First-principles data

We ran r²SCAN+rVV10 on Ba4SI3 (P2/c) and found that its crystal density is 5.10 g/cm3, its energy above the lowest-energy combination of other phases is 21 meV per atom, its cohesive energy per atom is 3.83 eV per atom and its Fermi-level density of states is 0.48 per eV per atom.

When Ba3WO6 (Fm-3m) is calculated with HSE06, the total magnetic moment per atom is 0.00 μ_B/atom.

We ran r²SCAN+rVV10 on ordered Hf0.5Zr0.5C (P4/mmm) and found that its unscreened plasma frequency along a is 3.23 eV, its plasma energy along the b direction is 3.23 eV, its plasma frequency for light polarized along c is 3.34 eV and its highest Drude plasma frequency along any direction is 3.34 eV.

We ran r2SCAN on α-SnWO4 and found that its aa component of the lattice thermal conductivity tensor at 300 K (BTE with r2SCAN force constants) is 1.90 W/m·K, its lattice thermal cond. κ_latt ∥ b (T = 300 K, r2SCAN, Boltzmann eq.) is 1.64 W/m·K, its lattice thermal conductivity along the c axis at 300 K (BTE, r2SCAN) is 1.62 W/m·K, its phonon mean free path at which the normalized cumulative κL reaches 0.5 (BTE with r2SCAN, T = 300 K) is 1.6 nm, its r2SCAN-BTE orientationally averaged lattice thermal conductivity at 300 K in the isotopically pure limit is 1.73 W/m·K and its four-phonon scattering fraction for heat-carrying modes at 300 K from the Boltzmann transport equation with r2SCAN is 20.0 %.

We ran r2SCAN on Y3NiZn3Ge2 (P-62m) and found that its crystal density is 6.51 g/cm3, its energy above the lowest-energy combination of other phases is -14 meV per atom, its cohesive energy per atom is 3.95 eV per atom and its Fermi-level density of states is 0.36 per eV per atom.

We ran Boltzmann equation in r²SCAN, with Ge's mass set to 118.7 on Ca3Ga2Ge2SiO12 (I41/acd) (temperature: 300, mass of: Ge, mass: 118.7) and found that its average phonon linewidth-to-frequency ratio at 300 K from the r2SCAN Boltzmann transport equation with the mass of one element modified is 1.35 %, its coherence fraction κC/(κP + κC) at 300 K from r2SCAN BTE calculations with one element's mass modified is 12.00 %, its Γ_4ph/Γ_total of heat-carrying phonons at 300 K (r2SCAN, BTE, mass of one element changed) is 3.9 % and its κ-weighted median phonon MFP at 300 K with mass substitution on one element (Boltzmann transport, r2SCAN meta-GGA) is 87.6 nm.

We ran r2SCAN on a (114)-oriented Ca4Hg3Bi surface (I4/mmm) and found that its γ_surf is 0.63 J/m².

When FeVSbO6 (P42nm) is calculated with HSE06, on the structure from r²SCAN, of the electrons alone, at long wavelengths, the index of refraction (n) is 2.334 and the linear birefringence is 0.115.